amorphous InGaZnO4 (cooled at 3 K/ps), O atom (of those within 4 Å) whose 1s level changes most at an O vacancy holding one H (charge +1) / HSE06 on r2SCAN geometries (remark: such values missed their lab check; a learned potential made the glass; some sites include a lasting rearrangement of the glass) / mean magnitude of the nuclear quadrupole coupling constant C_Q of ¹⁷O over the 3 sites bonded to 1 In, 1 Ga and 1 Zn: 4.23 MHz